First-principles data

Calculations on orthorhombic AgPdIrO4 in Imma with r2SCAN yield a total magnetic moment per atom of 0.00 μB/atom.
With r2SCAN, we obtain for TaNb4V in P4/mmm a total magnetic moment per atom of 0.00 μB/atom.